Q: What does r²SCAN give for the molybdenum sulfide Mo₃S₄ (P1̄)?
A: The Mo–S nearest-neighbor distance is 2.36 angstrom.

Task: estimate the r²SCAN result for Ge (P43212).
Answer: minimum Ge–Ge interatomic distance 2.48 angstrom

Task: estimate the r²SCAN result for the tantalum vanadium oxide TaVO₅ (P2₁/c).
Answer: V–O nearest-neighbor distance 1.69 angstrom and Ta–O nearest-neighbor distance 1.90 angstrom

Q: What does r²SCAN give for intermetallic Ca₃Ag₄In₂ (C2/m)?
A: The Ag–In nearest-neighbor distance is 2.77 angstrom and the Ca–Ag nearest-neighbor distance is 3.12 angstrom.

Task: estimate the r2SCAN+rVV10 result for YPSe2S2 (P-1).
Answer: P–S nearest-neighbor distance 2.00 angstrom, P–Se nearest-neighbor distance 2.22 angstrom and Y–S nearest-neighbor distance 2.72 angstrom

Task: estimate the r²SCAN result for the silver iron fluoride Ag₃FeF₈ (P1).
Answer: Fe–F nearest-neighbor distance 1.88 angstrom and Ag–F nearest-neighbor distance 2.11 angstrom

Q: What does r2SCAN+rVV10 give for KHg2(SO3)Cl3 (Cmc21)?
A: The S–O nearest-neighbor distance is 1.46 angstrom, the Hg–Cl nearest-neighbor distance is 2.32 angstrom, the Hg–S nearest-neighbor distance is 2.39 angstrom and the K–O nearest-neighbor distance is 2.61 angstrom.

Q: What does r2SCAN+rVV10 give for the sodium tin arsenide NaSn₂As₂ (R3̄m)?
A: The Sn–As nearest-neighbor distance is 2.68 angstrom and the Na–As nearest-neighbor distance is 3.06 angstrom.